DFT results

SnSi5C6 [Cm], +1.5% uniaxial strain along [001] by PBE => hole effective mass (harmonic mean over directions) 0.683 m_0, energy relative to the unstrained structure 3.430 meV atom⁻¹, axial stress under uniaxial loading (tensile positive) 6.606 GPa
O5TiW [#6] by PBEsol => hole effective mass (harmonic mean over directions) 1.904 m_0